Simulation summary

cyclopentadienyldicarbonylcobalt(I) on bare Ti(0001), coverage 0.84 per nm², intact by r2SCAN+rVV10 (remark: partly dissociated, with a bond stretched by over 18%; may include a change of the slab's magnetic state; the slab's magnetism is unchecked; the slab's magnetism is probably much exaggerated) => largest-magnitude change in Co-C bond length on adsorption (signed) 2.235 Å